Computed values

[r2SCAN+rVV10] a free-standing (111) film of 2 cation layers cut from polar orthorhombic (Pca21) HfO2, polar axis c, 1×2 cell, with 1 × (O²⁻ added on the positive face and O²⁻ taken off on the negative face) per 90 Å² cell, faces named by its polarization as cut (remark: not checked against measurements; the film left that phase as it relaxed, and what it became depends on the search): surface excess energy per unit area relative to the parent crystal, averaged over both sides = 1.616 J/m², energy above the bulk monoclinic (P21/c) polymorph = 1177.2 meV per cation, energy change relative to the bare film per pair of surface charges added (negative = favorable) = 0.138 eV, difference in vacuum energy level, positively poled face minus negatively poled face = -0.48 eV
[CCSD(T)//ωB97X-D3(BJ)] gas-phase dissociation InH2(OMe) → InH2 + OCH3 (remark: not checked against measurements): BDE(0 K) = 3.42 eV
[harmonic transition-state theory on optB88-vdW//rev-vdW-DF2] the reaction MoOBr4* → MoOBr3* + Br* on Si-terminated hexagonal MoSi2(10-11) (remark: the same calculation in rev-vdW-DF2 missed its lab check on barriers; the surface itself rearranges): log₁₀ of the forward rate constant kf (s⁻¹) at 200 °C = 11.9, log₁₀ of the forward rate constant kf (s⁻¹) at 300 °C = 12.0, log₁₀ of the forward rate constant kf (s⁻¹) at 400 °C = 12.1, log10(k_rev/s⁻¹) at 300 °C, per site at unit coverages = 2.2, reactive sticking coefficient at 300 °C (log10) = 0.0
[DFT-PBEsol] polar orthorhombic HfO2 whose cation sites are 12.5% Al and 6.25% Si, with 3.12% of the O sites vacant to compensate, unstressed, disorder represented by a single Hf26Al4Si2O62 quasirandom cell (remark: not checked against measurements): calculated bandgap (counting any defect levels) = 3.9 eV
[LC-ωPBE-D3(BJ)/SMD//B3LYP-D4] rupture of the silicon–oxygen bond of the low-k organosilicate model compound Si(CH3)(OH)2-OH by the combined action of HF and H3O⁺ in an aqueous medium, associative reaction path, 1 M etchant as a preformed complex, 3 added explicit waters (remark: this method missed its lab check; in ωB97M-V/SMD it lies below a neighboring minimum, so is no barrier from that side): ΔG of TS2 vs. separated reactants (Si–O cleavage, 25 °C) = 27.8 kJ mol⁻¹
[r2SCAN+rVV10 on rev-vdW-DF2 geometries] bare W(110) substrate, ordered monolayer of the thiol C12H10S (R-SH → RS* + ½ H2, R = biphenyl-4-yl), Γ = 3.54 molecules nm⁻², 1/cell (remark: this kind of calculation missed its lab check; such changes were mostly too negative): Φ_coated − Φ_uncoated = -1.60 eV
[rev-vdW-DF2 on r2SCAN+rVV10 geometries] one Cr atom on free-standing monolayer 1H-WS2 with one S vacancy in the upper face (remark: the same calculation in r2SCAN+rVV10 missed its lab check): Eb at the lowest-energy site, relative to the free atom (positive = bound) = 2.70 eV, ETS − E_free atom for penetration through the sheet = 1.04 eV, ΔE at the most stable site, relative to an adatom on the defect-free sheet = -1.63 eV, transition-state energy for passing through the sheet, relative to an adatom on the pristine sheet = 2.11 eV
[PBE0-D3(BJ)//ωB97X-D3(BJ)] bimolecular gas-phase exchange CuI + AlH3 → CuH + AlH2I (remark: not checked against measurements): molar reaction enthalpy ΔrH at T = 298 K = 9.8 kJ mol⁻¹